{"compound": "omeiite (OsAs2)", "space_group": "Pnnm", "system": "189Os Mössbauer spectrum", "method": "r2SCAN", "e²qQ for Os [mm/s]": 26.32, "EFG Vzz (Os) [×10²¹ V/m²]": 37.0, "Os-site field-gradient asymmetry parameter": 0.56}
{"compound": "Sr3MgOs2O9", "space_group": "P-3m1", "system": "189Os Mössbauer spectrum", "method": "r2SCAN", "e²qQ for Os [mm/s]": -0.50, "EFG Vzz (Os) [×10²¹ V/m²]": -0.70, "Os-site field-gradient asymmetry parameter": 0.00}
{"compound": "OsCs3N3", "space_group": "#176", "system": "189Os Mössbauer spectrum", "method": "r2SCAN+rVV10", "e²qQ for Os [mm/s]": 45.40, "EFG Vzz (Os) [×10²¹ V/m²]": 63.7, "Os-site field-gradient asymmetry parameter": 0.00}
{"compound": "Os2Ac5O12", "space_group": "#12", "system": "189Os Mössbauer spectrum", "method": "r2SCAN", "e²qQ for Os [mm/s]": -30.38, "EFG Vzz (Os) [×10²¹ V/m²]": -42.7, "Os-site field-gradient asymmetry parameter": 0.81}
{"compound": "Os2HoSi2", "space_group": "#139", "system": "189Os Mössbauer spectrum", "method": "r2SCAN", "e²qQ for Os [mm/s]": 12.77, "EFG Vzz (Os) [×10²¹ V/m²]": 17.9, "Os-site field-gradient asymmetry parameter": 0.00}
{"compound": "OsKF6", "space_group": "#148", "system": "189Os Mössbauer spectrum", "method": "r2SCAN", "e²qQ for Os [mm/s]": -2.34, "EFG Vzz (Os) [×10²¹ V/m²]": -3.29, "Os-site field-gradient asymmetry parameter": 0.00}
{"compound": "Cs2OsCl6", "space_group": "I4/mmm", "system": "189Os Mössbauer spectrum", "method": "r2SCAN+rVV10", "e²qQ for Os [mm/s]": 27.48, "EFG Vzz (Os) [×10²¹ V/m²]": 38.6, "Os-site field-gradient asymmetry parameter": 0.09}
{"compound": "OsTc2O8", "space_group": "P-3m1", "system": "189Os Mössbauer spectrum", "method": "r2SCAN+rVV10", "e²qQ for Os [mm/s]": -2.51, "EFG Vzz (Os) [×10²¹ V/m²]": -3.52, "Os-site field-gradient asymmetry parameter": 0.00}
{"compound": "OsAgNaCl6", "space_group": "#163", "system": "189Os Mössbauer spectrum", "method": "r2SCAN", "e²qQ for Os [mm/s]": 25.52, "EFG Vzz (Os) [×10²¹ V/m²]": 35.8, "Os-site field-gradient asymmetry parameter": 0.12}
{"compound": "OsRb2F8", "space_group": "#44", "system": "189Os Mössbauer spectrum", "method": "r2SCAN", "e²qQ for Os [mm/s]": -52.50, "EFG Vzz (Os) [×10²¹ V/m²]": -73.7, "Os-site field-gradient asymmetry parameter": 0.02}
{"compound": "RhBa4Sb", "space_group": "#15", "system": "121Sb Mössbauer spectrum", "method": "r2SCAN", "e²qQ for Sb [mm/s]": -2.65, "EFG Vzz (Sb) [×10²¹ V/m²]": 6.05, "Sb-site field-gradient asymmetry parameter": 0.78}
{"compound": "La6PdSb2", "space_group": "P-62m", "system": "121Sb Mössbauer spectrum", "method": "r2SCAN+rVV10", "e²qQ for Sb [mm/s]": -0.37, "EFG Vzz (Sb) [×10²¹ V/m²]": 0.85, "Sb-site field-gradient asymmetry parameter": 0.40}